DFT results

Calculations on Ti4RuIrSi4 [C2/m, monoclinic] with PET-MAD-S 1.6 (machine-learned potential) yield a volume of 14.6 Å³/atom.
With HSE06, we obtain for GaIn3N3As [P3m1] a shear modulus (Hill average) of 39.01 GPa, a Young's modulus (Hill average) of 104.8 GPa, an elastic constant C11 of 171.9 GPa, an elastic constant C12 of 72.28 GPa, an elastic constant C13 of 75.68 GPa and an elastic constant C33 of 213.8 GPa.
Calculations on CsRbOsO2F4 [Cm, monoclinic] (ε_biax = -3% in the (001) plane) with r2SCAN yield a static dielectric constant of 7.4.
With LDA, we obtain for wurtzite aluminium phosphide [P6_3mc, hexagonal] (ε_biax = +2% in the (0001) plane, all other strains zero) an energy relative to the unstrained cell of 10.54 meV/atom and a mean in-plane stress, positive in tension of 4.058 GPa.